According to CCSD(T)//ωB97X-D3(BJ), the gas-phase dissociative ionization e⁻ + OPh → Ph + O⁺ + 2 e⁻ (parent molecule: phenoxyl radical) (remark: not checked against measurements) has a thermochemical threshold energy at 0 K of 18.84 eV.
According to r²SCAN-D4//ωB97X-D3(BJ), electron-impact ion-pair formation from gas-phase Ru(NH3) giving NH3⁺ + Ru⁻ (remark: not checked against measurements; a ground state's spin is unsure; an atom's spin-orbit lowering may be too small) has a thermochemical threshold energy at 0 K of 9.54 eV.
According to PBE0-D3(BJ)//ωB97X-D3(BJ), the gas-phase dissociative ionization e⁻ + Ge(allyl)Me3 → GeMe3 + allyl⁺ + 2 e⁻ (remark: not checked against measurements) has a thermochemical threshold energy at 0 K of 10.85 eV.
At the r²SCAN-D4//ωB97X-D3(BJ) level, dissociative electron attachment to gas-phase MoFCl2 yielding MoFCl⁻ + Cl (remark: not checked against measurements) shows a thermochemical threshold energy at 0 K of 2.26 eV.